* CuAu-ordered InGaSb₂: r2SCAN+rVV10 electrons per atom (filled shells, Sb 5s) 1.4, band centre from the valence band top (filled shells, Sb 5s) -9.56 eV, electrons per atom (filled shells, Sb 5p) 3.4, band centre from the valence band top (filled shells, Sb 5p) -2.82 eV